Simulation summary

With HSE06-D3(BJ)//r2SCAN+rVV10, we obtain for the reaction O-BCl(OH)* + H2O → O-B(OH)2* + HCl (co-reactant's ligand exchange; following O-H* + BCl3 → O-BCl2* + HCl and then O-BCl2* + H2O → O-BCl(OH)* + HCl; the grafted B is bonded to one O of the surface) on α-cristobalite SiO2(101) at a hydroxyl coverage of 4.9 nm⁻² (one OH per silanol Si) (A_cell = 1.63 nm²) (remark: not checked against measurements) a pre-reaction adsorption energy (negative = energetically favorable) of -0.74 eV, an E(separated products) − E(separated reactants) of -0.37 eV, a relative energy of the adsorbed product state before desorption (separated reactants = 0) of -0.84 eV and a ΔE for desorption of the volatile product of 0.47 eV.